Ga2 Se1 Te1 in P-6m2, at 4 GPa | PBE+D3(BJ) | lattice constant a 3.835 Å | lattice constant c 15.53 Å | density 5.810 g/cm³ | mean distance to the nearest neighbour 2.473 Å | shortest distance from Ga to its first shell of neighbours 2.393 Å | longest distance from Ga to its first shell of neighbours 2.601 Å
Cr1 H2 in I4/mmm | PBE | lattice constant a 2.898 Å | lattice constant c 4.228 Å | density 5.051 g/cm³ | mean distance to the nearest neighbour 1.794 Å
Eu1 In4 Ni1 in P21/m | PBE+U | lattice constant a 4.560 Å | lattice constant b 7.246 Å | lattice constant c 8.901 Å | β of the conventional cell 104.6 °
Al1 B5 N6 in Amm2 | PBE+D3(BJ) | lattice constant a 6.434 Å | lattice constant b 2.590 Å | lattice constant c 13.76 Å | density 2.391 g/cm³ | mean distance to the nearest neighbour 1.475 Å
ZrGeSiO6 in P2 | r²SCAN | lattice constant a 5.313 Å | lattice constant b 6.124 Å | lattice constant c 5.652 Å | density 2.919 g/cm³ | mean distance to the nearest neighbour 1.693 Å | β of the conventional cell 117.0 °
Al1 Ga1 N2 in P3m1, +0.75% uniaxial strain along [0001] | PBE | lattice constant a 3.168 Å | lattice constant c 20.71 Å | density 4.602 g/cm³ | mean distance to the nearest neighbour 1.928 Å | shortest distance from Ga to its first shell of neighbours 1.949 Å | longest distance from Ga to its first shell of neighbours 1.994 Å
L10 FeNi in P4/mmm, -2% uniaxial strain along [110] | PBEsol | lattice constant a 2.456 Å | lattice constant c 3.553 Å | density 8.881 g/cm³ | mean distance to the nearest neighbour 2.456 Å | shortest distance from Fe to its first shell of neighbours 2.456 Å | longest distance from Fe to its first shell of neighbours 2.503 Å; vs experiment: unstrained FeNi (tetrataenite, P4/mmm): density = 8.275 g/cm³ (calculated from cell); unstrained FeNi (tetrataenite, tetraauricupride type, P4/mmm): a = 2.533, c = 3.582 Å (primitive tetragonal cell, Z=1)
N1 P1 Ti2 in R-3m | PBE | lattice constant a 3.181 Å | lattice constant c 16.99 Å | density 4.706 g/cm³ | mean distance to the nearest neighbour 2.236 Å